Q: What does PBEsol ΔSCF on r2SCAN+rVV10 geometries give for an S atom (in F4S, which has no bond to the surface; bonded to 4 F) of reacted SF6 (split into F4S (with no bond to the surface) and 2 × F (on Si)) on F-terminated Si(100)-(2×1) (one F per dimer atom) (coverage = 0.85/nm2) (remark: its lab check passed, but had no case like this; other products may be lower; less sure, as electrons probably drifted into a level that the hole pulls down; a charge-transfer final state, so the main line may lie higher)?
A: The core-level S 2p3/2 binding energy (from the vacuum level of the adsorbate-free surface, calibrated to one measured line) is 175.16 eV.

Q: What does r²SCAN give for a silicon–tantalum defect pair (SiHf–TaHf) in monoclinic hafnium oxide (charge state -1) (remark: such values missed their lab check, which had only other elements)?
A: The initial-state Hf 4f binding-energy shift from the perfect crystal (one atom 4.1 Å from the defect's centre) is -0.43 eV, the initial-state Hf 4f binding-energy shift from the perfect crystal (one atom 4.8 Å from the defect's centre) is -0.08 eV, the initial-state Hf 4f binding-energy shift from the perfect crystal (one atom 5.0 Å from the defect's centre) is -0.35 eV and the initial-state Hf 4f binding-energy shift from the perfect crystal (one atom 5.2 Å from the defect's centre) is -0.07 eV.

Q: What does HSE06 ΔSCF on r2SCAN+rVV10 geometries give for an Al atom (in C3H8AlO2; bonded to 2 O, and to 3 O of the surface) of the adsorbed product of the step O-AlMe(OiPr)* + H2O → O-Al(OH)(OiPr)* + CH4 (earlier: AlMe2(OiPr) monomer binds at O-H and loses Me as CH4) on hydroxylated α-Al2O3(0001) surface with 15.3 bridging OH groups per nm² (coverage = 0.73/nm2) (remark: its lab check passed, but had no case like this; the product may have lower forms)?
A: The core-level Al 2p3/2 binding-energy shift (relative to the substrate's own line) is 0.37 eV.

Q: What does r²SCAN give for a silicon–zinc defect pair (SiIn–ZnGa) in CuAu-type In0.5Ga0.5As (In and Ga in alternate (001) planes (the real alloy is mostly random), charge 0, atom: Si with 4 As at 2.39 to 2.42 Å, part of the defect)?
A: The Bader charge of Si (ground state) is 1.11 e.

Q: What does HSE06 on r2SCAN geometries give for an O atom (neighbours Ga at 1.84 Å (which has 4 O), Zn at 1.91 Å (4 O), Zn at 2.07 Å (4 O); 2.6 Å from the defect) at interstitial H (charge -1; as H on metal; nearest metals Zn at 1.6 Å, Zn at 1.8 Å, Ga at 2.5 Å, Zn at 3.1 Å and Zn at 3.3 Å) in a-In–Ga–Zn–O with cation ratio In:Ga:Zn = 1:3:6 (remark: such values missed their lab check; a learned potential made the glass; usually not the lowest form at this charge)?
A: The quadrupole coupling C_Q of ¹⁷O is 4.75 MHz and the field-gradient asymmetry η is 0.11.

Q: What does HSE06 on r2SCAN geometries give for an O atom (bonded to 1 Ga and 3 Zn; 3.55 Å from the defect) at interstitial H (charge +1; as a hydroxyl; nearest metals Ga at 2.4 Å, Zn at 2.5 Å, Zn at 2.6 Å, Zn at 2.8 Å and Ga at 2.9 Å) in amorphous gallium zinc oxide with an atomic Ga:Zn ratio of 1:2 (remark: such values missed their lab check; a learned potential made the glass; includes a lasting rearrangement of the glass)?
A: The quadrupole coupling C_Q of ¹⁷O is 2.78 MHz.

Q: What does DD-PBE0 give for O interstitial in amorphous In-Ga-Zn-O (In:Ga:Zn = 1:1:4) (mean across sites) (remark: a learned potential made the glass; not checked against measurements; it may sooner change its charge at most sites; a lower hop is often missed)?
A: The lowest single-hop barrier (charge 0, the O-O bond passes to another pair of O) is 1.46 eV.

Q: What does HSE06 at r2SCAN's lattice give for a chlorine–hydrogen defect pair (Cl_O–H_i) in baddeleyite (zirconia) (charge -1, at a 3-fold site of O, C1 symmetry, local vibrational mode: the 3rd highest of 3)?
A: The harmonic wavenumber (72-site cell, one k-point) is 907 cm-1.

Task: estimate the r2SCAN on r2SCAN+rVV10 geometries result for intact adsorbed AlMe3 on AlN(10-10), with one NH2 on each top Al and one H on each top N (coverage 1.08 per nm²).
Answer: shift of the vacuum level by the adsorbate (relative to the adsorbate-free surface) 1.16 eV

Task: estimate the ωB97M-V/SMD//B3LYP-D4 with no outer waters and a literature proton hydration energy result for the aqueous half-reaction [Cu(HO2)(H2O)5]²⁺ + e⁻ ⇌ [Cu(HO2)(H2O)4]⁺ + H2O (ligand, in any protonation state: peroxide) (remark: this method missed its lab check; the method's mean absolute error on like measurements is 0.49 V; a ligand is largely a radical, so the oxidation state is only formal).
Answer: standard reduction potential vs SHE 1.53 V

Task: estimate the optB88-vdW//rev-vdW-DF2 result for the elementary step *CH3C(CH3)N → *CH3C(CH2)N + *H on the Ni/Si-terminated (010) facet of NiSi in the cell setting with b < a < c (remark: the same calculation in rev-vdW-DF2 missed its lab check).
Answer: activation barrier from the adsorbed reactant 0.79 eV

Task: estimate the RPBE//r2SCAN+rVV10 result for the ligand transfer F* + AlCl2(CH3) → Cl* + AlFCl(CH3), which hands Cl to a top La atom (originally bonded to 9 F) on LaF3(0001) (1.33 nm² cell) (remark: r2SCAN+rVV10 missed its lab check on barriers; a higher saddle may lie on the way; a lower path may exist; other bonds change too).
Answer: activation barrier (from the adsorbed state) 1.00 eV, transition-state energy (relative to the separated reactants) 0.03 eV, reverse barrier (from the adsorbed products) 1.52 eV and overall barrier (largest rise from any state to a later one, desorption included) 1.37 eV

Task: estimate the r2SCAN on HSE06 geometries result for platinum at an interstitial site (Pt_i) in zinc-blende gallium arsenide [F-43m] (charge +1, spin 1/2, about C1 symmetry, nucleus: As with 4 Ga at 2.45 to 2.46 Å, 3.77 Å from the atom with the most spin) (remark: the isotropic part lacks core polarization; in a test radical the isotropic part was over 25% off the all-electron value).
Answer: isotropic ⁷⁵As hyperfine coupling a 24.3 MHz and axial ⁷⁵As hyperfine coupling b (A∥ = a + 2b) 6.51 MHz

Q: What does LAK on r2SCAN geometries give for Ga-substituted ZnSe (F-43m, Zn-site dopant fraction 6.25%, dopant concentration 1.4×10²¹ cm⁻³) (periodic neutral impurities, r2SCAN lattice of the undoped host, spin-orbit coupling neglected) (remark: not checked against measurements; its carriers are neither clearly free nor bound)?
A: The shift of the valence band edge on doping (aligned at the host's cores) is -0.028 eV, the spectral weight kept by the valence band edge is 99 %, the share of the valence band edge on Ga is 0.5 % and the spin splitting of the valence band edge (minority minus majority) is 0.024 eV.

Q: What does r²SCAN give for Mg-Sn codoped zincblende AlN with 8.33% and 8.33% of the cations replaced, respectively (fully relaxed, single Al40Mg4Sn4N48 SQS) (remark: not checked against measurements)?
A: The lattice constant a is 4.442 Å.

Q: What does r²SCAN give for BAs [F-43m] (in shear on (110) along [1-10], other stresses relaxed)?
A: The lowest phonon frequency (over a small supercell's wavevectors without the translations, negative if imaginary, at 35% shear strain) is 3.85 THz.